Computed values

Compound & Space group & Theory & Result \\
\hline
C$_{22}$H$_{14}$N$_{4}$O$_{4}$ & P$\bar{1}$ & r²SCAN+rVV10 & bulk modulus 15 GPa \\
Li2PbSnCl6 & R3 & r²SCAN+rVV10 & hole mass (in the ab plane) 4.6 m_e; hole mass (along c) 4.0 m_e \\
Y$_{6}$Ni$_{2}$Ag & Immm & DFT-r2SCAN & permittivity at 633 nm (ε1) -5.4; permittivity at 633 nm (ε2) 18 \\
VCrB4 & P6/mmm & DFT-r2SCAN & volume 7.9 Å³/atom \\
LaRhIrSnP & P4/nmm & DFT-r2SCAN & volume 19.6 Å³/atom \\
CsHg$_{2}$AlSe$_{4}$ & I222 & r²SCAN+rVV10 shifted to the HSE06 gap & refractive index at 589 nm (along a) 2.74; refractive index at 589 nm (along b) 2.51; refractive index at 589 nm (along c) 2.25 \\
BaCdOTe & P6$_{3}$mc & r²SCAN+rVV10 shifted to the HSE06 gap & refractive index at 589 nm (across c) 2.57; refractive index at 589 nm (along c) 2.35 \\
LaMg$_{3}$Pd$_{2}$ & C2/m & DFT-r2SCAN & unscreened plasma energy of free electrons 3.82 eV; least unscreened plasma energy over polarisations 3.29 eV; lowest plasmon 10.61 eV; plasmonic quality −ε1/ε2 at 633 nm 1.1; sunlight absorbed by an opaque piece 30 %; daylight through a 10 nm film 38 % \\
CaIrGaSn & C2/m & DFT-HSE06 & calculated band gap 0.00 eV \\
HfZr$_{2}$TiO & P4/mmm & DFT-r2SCAN & field gradient Vzz (Hf) 4.43 ×10²¹ V/m²; field gradient's asymmetry (Hf) 0.00; quadrupole coupling size (Hf) 361 MHz; highest NQR line (Hf) 77.3 MHz; field gradient Vzz (Zr) -1.87 ×10²¹ V/m²; field gradient's asymmetry (Zr) 0.26 \\
ScZr$_{3}$Sb$_{2}$ & I4mm & DFT-r2SCAN & resistivity times mean free path along worst axis 25.3 ×10⁻¹⁶ Ω m² \\
Sr$_{2}$Au$_{3}$Sn$_{4}$Bi & P$\bar{4}$m2 & DFT-r2SCAN & states at Fermi level with spin-orbit coupling 0.35 per eV per atom \\